Simulation summary

Ge7Si3C6 (Cm), P substituting for C (site 1 of 6), 16.7% P
functional: TPSS
density of states within about 0.4 eV of the Fermi level: 0.172 states/eV per atom

InBiS2 (#166)
functional: BEEF-vdW
density of states within about 0.4 eV of the Fermi level: 0.159 states/eV per atom

Ta3Mo (#71)
functional: r2SCAN
density of states within about 0.4 eV of the Fermi level: 0.904 states/eV per atom

TiHf2TaSe8 (P2/m), Bi substituting for Hf (site 1 of 2), 1 in 4
functional: optB88-vdW
density of states within about 0.4 eV of the Fermi level: 0.499 states/eV per atom

NaRuBi2O6 (P21/c)
functional: PBEsol
remark: not the ground state
density of states within about 0.4 eV of the Fermi level: 0.325 states/eV per atom
spin polarisation near the Fermi level: -12.07 %
shear modulus (Hill average): 42.49 GPa
Young's modulus (Hill average): 106.2 GPa
largest spin moment on one atom: 1.416 μB
Poisson's ratio (Hill average): 0.250

ordered Ta0.5Nb0.5MoS4 (#25)
functional: rVV10
density of states within about 0.4 eV of the Fermi level: 0.370 states/eV per atom

NbRu2Cu (P4/mmm), neutral Ru-on-Cu antisite, 32-atom cell
functional: r2SCAN
density of states within about 0.4 eV of the Fermi level: 0.829 states/eV per atom

Ti5Ta3N4 (#99)
functional: r2SCAN
density of states within about 0.4 eV of the Fermi level: 0.635 states/eV per atom

Y3Co7Ni2 (#12)
functional: EV93
density of states within about 0.4 eV of the Fermi level: 1.118 states/eV per atom
spin polarisation near the Fermi level: -62.33 %
largest spin moment on one atom: 1.454 μB

VSn4Se10 (#12)
functional: rVV10
density of states within about 0.4 eV of the Fermi level: 0.458 states/eV per atom
spin polarisation near the Fermi level: 33.47 %
largest spin moment on one atom: 1.237 μB

MnAl (Pm-3m), In substituting for Mn, 1 in 16
functional: r2SCAN
density of states within about 0.4 eV of the Fermi level: 0.493 states/eV per atom
spin polarisation near the Fermi level: -45.59 %
largest spin moment on one atom: 3.475 μB

TaW2MoAs6 (#8), neutral tungsten-on-arsenic antisite (next to 1 Mo and 3 W), 30-atom cell
functional: MS-B86bl
density of states within about 0.4 eV of the Fermi level: 0.437 states/eV per atom

In2AlN2P (#6), phosphorus-site silicon (next to 4 In), 1 in 4
functional: LDA
density of states within about 0.4 eV of the Fermi level: 0.089 states/eV per atom

Zr2AgS4 (I41/amd), Hf substituting for Zr, 1 in 8
functional: PBEsol
density of states within about 0.4 eV of the Fermi level: 0.382 states/eV per atom

CaTi3Bi4 (Fmmm), V substituting for Ti (site 2 of 2), 1 in 12
functional: r2SCAN
density of states within about 0.4 eV of the Fermi level: 0.442 states/eV per atom

Ir2CoGa4 (#166), iridium-site ruthenium, 1 in 8
functional: GAM
density of states within about 0.4 eV of the Fermi level: 0.597 states/eV per atom

Mg14YSc (#123), neutral interstitial oxygen, 64-atom cell
functional: EV93
density of states within about 0.4 eV of the Fermi level: 0.509 states/eV per atom

Zr5Ti3Se8 (Cm)
functional: r2SCAN
density of states within about 0.4 eV of the Fermi level: 0.434 states/eV per atom

Ti6Co2NiPd3 (#65)
functional: mBEEF
density of states within about 0.4 eV of the Fermi level: 1.137 states/eV per atom

Ba2Ag3Al4Sn (#21), aluminum-site germanium (site 3 of 3), 1 in 12
functional: PBEsol
density of states within about 0.4 eV of the Fermi level: 0.515 states/eV per atom

TiV3In2 (#38)
functional: AM05
density of states within about 0.4 eV of the Fermi level: 1.143 states/eV per atom

HfTa4VC4 (#10)
functional: SCAN+rVV10
density of states within about 0.4 eV of the Fermi level: 0.319 states/eV per atom

Ti5NbC2N4 (#156)
functional: r2SCAN
density of states within about 0.4 eV of the Fermi level: 0.333 states/eV per atom

Nb2Ru2Au (#127), neutral niobium-on-gold antisite, 30-atom cell
functional: HSE06
density of states within about 0.4 eV of the Fermi level: 0.517 states/eV per atom